Computed values

With harmonic transition-state theory on rev-vdW-DF2, we obtain for SiH3CH3_ads → CH3_ads + SiH3_ads on the Co/Si-terminated (100) face of CoSi (areal density of preadsorbed Si = 13.7 nm⁻²) (periodic surface cell of 1.17 square nanometres) (remark: this method missed its lab check on clean surfaces' barriers) a log10 of the forward rate constant in s⁻¹ (200 °C) of -6.5, a log10 of the forward rate constant in s⁻¹ (300 °C) of -3.4, a log10 of the forward rate constant in s⁻¹ (400 °C) of -1.2, a log10 of the backward rate constant in s⁻¹ (300 °C, per site at unit coverages) of -12.1 and a log10 of the reaction probability per collision from the gas (300 °C) of -15.3.

With harmonic transition-state theory on RPBE//rev-vdW-DF2, we obtain for the reaction Cu(acac)* + H* → Cu* + Hacac* on Al/Cu-terminated η2-CuAl(001) (axes b < c < a) (Hacac: acetylacetone (enol), acac: acetylacetonate) (remark: the saddle is only one stage's, and another may be higher; DFT didn't follow the whole path) a log10 of the forward rate constant in s⁻¹ (200 °C, per site at unit coverages) of -4.8, a log10 of the forward rate constant in s⁻¹ (300 °C, per site at unit coverages) of -1.7, a log10 of the forward rate constant in s⁻¹ (400 °C, per site at unit coverages) of 0.5 and a log10 of the backward rate constant in s⁻¹ (300 °C, per site at unit coverages) of 1.0.

Calculations on the reaction Me-amd* → CH3NC(CH3)NCH2* + H* on Co/Si-terminated CoSi2(110) (Me-amd: N,N'-dimethylacetamidinate) with harmonic transition-state theory on r2SCAN+rVV10//rev-vdW-DF2 (remark: the same calculation in rev-vdW-DF2 missed its lab check on barriers) yield a log10 of the forward rate constant in s⁻¹ (200 °C) of 4.3, a log10 of the forward rate constant in s⁻¹ (300 °C) of 5.7, a log10 of the forward rate constant in s⁻¹ (400 °C) of 6.7 and a log10 of the backward rate constant in s⁻¹ (300 °C, per site at unit coverages) of 2.3.

With harmonic transition-state theory on r2SCAN+rVV10//rev-vdW-DF2, we obtain for the decomposition of adsorbed Mo(NH2)Cl5 to adsorbed MoCl5 and NH2 over the Mo/N-terminated (001) surface of β-Mo2N (remark: the same calculation in rev-vdW-DF2 missed its lab check on barriers; may include the slab's own magnetism; the path may rise further; only an estimate, as no saddle converged; further bonds break past the saddle) a log10 of the forward rate constant in s⁻¹ (200 °C) of 8.0, a log10 of the forward rate constant in s⁻¹ (300 °C) of 8.8, a log10 of the forward rate constant in s⁻¹ (400 °C) of 9.4 and a log10 of the backward rate constant in s⁻¹ (300 °C, per site at unit coverages) of -10.9.

With harmonic transition-state theory on optB88-vdW//rev-vdW-DF2, we obtain for the reaction (CH3)3CNH2* → (CH3)3CNH* + H* on Al-terminated Al3Ta(110) precovered with 17.2 Al per nm² (1.4 nm² cell) (remark: the same calculation in rev-vdW-DF2 missed its lab check on clean surfaces' barriers) a log10 of the forward rate constant in s⁻¹ (200 °C) of 3.4, a log10 of the forward rate constant in s⁻¹ (300 °C) of 5.2, a log10 of the forward rate constant in s⁻¹ (400 °C) of 6.4, a log10 of the backward rate constant in s⁻¹ (300 °C, per site at unit coverages) of 0.4 and a log10 of the reaction probability per collision from the gas (300 °C) of -3.3.

Calculations on Cl loss from NbCl5* to give NbCl4* and Cl* on the Si-terminated (10-12) facet of NbSi2 already carrying 13.7 Si adatoms per nm² (periodic surface cell of 1.53 square nanometres) with harmonic transition-state theory on RPBE//rev-vdW-DF2 (remark: a ligand has nearly left the adsorbed molecule; the layer has a lower arrangement that the search missed; the surface itself rearranges; may be too fast, as any rise to the separated fragments isn't counted) yield a log10 of the forward rate constant in s⁻¹ (200 °C) of 11.2, a log10 of the forward rate constant in s⁻¹ (300 °C) of 11.4 and a log10 of the forward rate constant in s⁻¹ (400 °C) of 11.6.

Calculations on the reaction CH3C(O)CHC(CH2)O* → CH3CCHC(CH2)O* + O* on Al-terminated NiAl(100) with harmonic transition-state theory on optB88-vdW//rev-vdW-DF2 (remark: the same calculation in rev-vdW-DF2 missed its lab check on barriers) yield a log10 of the forward rate constant in s⁻¹ (200 °C) of 9.0, a log10 of the forward rate constant in s⁻¹ (300 °C) of 9.8, a log10 of the forward rate constant in s⁻¹ (400 °C) of 10.3 and a log10 of the backward rate constant in s⁻¹ (300 °C, per site at unit coverages) of 4.8.

Calculations on the reaction Ni(tmeda)(C2H4)Cl* → Ni(tmeda)Cl* + C2H4* on Al-terminated Ni2Al3(10-11) (tmeda: tetramethylethylenediamine) with harmonic transition-state theory on r2SCAN+rVV10//rev-vdW-DF2 (remark: the same calculation in rev-vdW-DF2 missed its lab check on barriers; the saddle has no imaginary mode on a rigid slab) yield a log10 of the forward rate constant in s⁻¹ (200 °C) of 12.2, a log10 of the forward rate constant in s⁻¹ (300 °C) of 12.3, a log10 of the forward rate constant in s⁻¹ (400 °C) of 12.3 and a log10 of the backward rate constant in s⁻¹ (300 °C, per site at unit coverages) of -5.5.

Calculations on the reaction HCOOH* → COOH* + H* on Ru(0001) precovered with 4.9 C2H5 per nm² (1.02 nm² cell) with harmonic transition-state theory on RPBE//rev-vdW-DF2 (remark: the layer has a lower arrangement that the search missed; the search may have missed a lower arrangement of the layer; the barrier may be far too high, as the top wasn't joined to the reactant; no saddle, as the path falls straight to the products; the reactant is unbound in this method, so this means little) yield a log10 of the forward rate constant in s⁻¹ (200 °C) of 7.6, a log10 of the forward rate constant in s⁻¹ (300 °C) of 8.4 and a log10 of the forward rate constant in s⁻¹ (400 °C) of 9.1.

Calculations on the reaction MoO2(acac)2* → MoO2(CH3C(O)CC(CH3)O)(acac)* + H* on Mo(110) precovered with 4.6 NH per nm² (1.75 nm² cell, acac: acetylacetonate) with harmonic transition-state theory on RPBE//rev-vdW-DF2 (remark: may be too fast, as any rise to the separated fragments isn't counted) yield a log10 of the forward rate constant in s⁻¹ (200 °C) of 7.5, a log10 of the forward rate constant in s⁻¹ (300 °C) of 8.5, a log10 of the forward rate constant in s⁻¹ (400 °C) of 9.2 and a log10 of the reaction probability per collision from the gas (300 °C, if the layer doesn't block it) of 0.0.

With harmonic transition-state theory on r2SCAN+rVV10//rev-vdW-DF2, we obtain for the reaction Rh(C2H4)(Cp)* → Rh(Cp)* + C2H4* on Rh(100) (remark: the same calculation in rev-vdW-DF2 missed its lab check on barriers; a bond is so stretched that an adsorbate may be little more than its pieces; a pose with a barely broken bond is lower; the barrier may be far too high, as the path may not begin at the reactant's lowest pose) a log10 of the forward rate constant in s⁻¹ (200 °C) of 5.3, a log10 of the forward rate constant in s⁻¹ (300 °C) of 6.6 and a log10 of the forward rate constant in s⁻¹ (400 °C) of 7.5.

Calculations on the reaction Hf(NH2)F4* → Hf(HF)(NH)F3* on Hf/N-terminated HfN(100) with harmonic transition-state theory on optB88-vdW//rev-vdW-DF2 (remark: the same calculation in rev-vdW-DF2 missed its lab check on barriers) yield a log10 of the forward rate constant in s⁻¹ (200 °C) of -12.6, a log10 of the forward rate constant in s⁻¹ (300 °C) of -8.0, a log10 of the forward rate constant in s⁻¹ (400 °C) of -4.8 and a log10 of the backward rate constant in s⁻¹ (300 °C) of 11.4.